{"compound": "Pt3PdGeSi3", "space_group": "Pm", "method": "TPSS", "N(E) within ~0.2 eV of EF [states/eV per atom]": 0.252}
{"compound": "rhombohedral Co1 Ge2 Pt1 Si2", "space_group": "R-3m", "method": "PBEsol", "density [g/cc]": 8.324, "average nearest-neighbor distance [Å]": 2.370, "a-axis lattice constant [Å]": 3.946, "cell length c [Å]": 20.22, "average Pt-site bond length (8 nearest neighbors) [Å]": 2.553}
{"compound": "tetragonal Br1 C1 Ta4", "space_group": "P4mm", "method": "PBE", "formation energy per atom [eV atom⁻¹]": -0.04}
{"compound": "tetragonal Co1 Fe2 Ni1", "space_group": "P4/mmm", "method": "PBE", "net spin moment [μB per atom]": 1.94}
{"compound": "LiInO2", "space_group": "I41/amd", "system": "+1.2% biaxial strain in the (001) plane", "method": "PBE", "frequency of the lowest Γ-point optical mode (negative values denote imaginary frequencies) [cm⁻¹]": 119.2, "relative permittivity εr (electronic contribution, averaged over directions)": 4.486, "long-wavelength refractive index n∞ averaged over polarisation directions": 2.118, "refractive index difference ne − no": -0.016}
{"compound": "cubic Hf1 Mo1 O6 Sr1", "space_group": "F-43m", "method": "PBE0@PBE", "calculated band-gap energy [eV]": 3.78}
{"compound": "tetragonal Nb1 O6 Sr2 Ti1", "space_group": "P4/mmm", "method": "r2SCAN", "a-axis lattice constant [Å]": 3.982, "cell length c [Å]": 7.954, "density [g/cc]": 5.425, "average nearest-neighbor distance [Å]": 2.135}
{"compound": "A-site-ordered perovskite CaCu3Ti4O12", "system": "+1.5% (001) biaxial strain", "method": "PBEsol", "net spin moment [μB per atom]": 0.15}